Sr2Rh3IrAs4 [P-4m2] was studied in r2SCAN meta-GGA, where its bulk modulus K equals 121 GPa.
BaMgSiS4 [P21/m] was studied in r2SCAN meta-GGA, where its bulk modulus K equals 36 GPa.
Within r2SCAN meta-GGA, LaYMg17 [R3m, rhombohedral] is found to have a bulk modulus K of 41 GPa.
Within r2SCAN meta-GGA, Fe2PdPt [P4/mmm, tetragonal] is found to have a bulk modulus K of 199 GPa.
Mn2NiPd6 [Fmmm, orthorhombic] was studied in r2SCAN meta-GGA, where its bulk modulus K equals 159 GPa.
Within r2SCAN meta-GGA, Y4Ag3In [R-3m] is found to have a bulk modulus K of 69 GPa.
Within r2SCAN+U, NiPtIrO6 [P-31c] is found to have a bulk modulus K of 154 GPa.
Within r2SCAN meta-GGA, Ti6NbRh5 [Immm] is found to have a bulk modulus K of 196 GPa.
Within r2SCAN meta-GGA, BaIrSnGe2 [I4mm, tetragonal] is found to have a bulk modulus K of 87 GPa.
FePd2 [P-3m1] was studied in r2SCAN meta-GGA, where its bulk modulus K equals 176 GPa.
ScAlGe2 [I4/mmm, tetragonal] was studied in r2SCAN meta-GGA, where its bulk modulus K equals 81 GPa.
Sc9GaAl2 [P4/mmm] was studied in r2SCAN meta-GGA, where its bulk modulus K equals 65 GPa.
Within r2SCAN+rVV10, CaNi [P63/mmc, hexagonal] is found to have a bulk modulus K of 35 GPa.
Within r2SCAN meta-GGA, ordered Hf0.75Zr0.25As [P3m1, trigonal] is found to have a bulk modulus K of 133 GPa.
Ca3Mg2Ni13 [R-3m, rhombohedral] was studied in r2SCAN meta-GGA, where its bulk modulus K equals 121 GPa.
SrNi2S4 [P21/m, monoclinic] was studied in r2SCAN meta-GGA, where its bulk modulus K equals 60 GPa.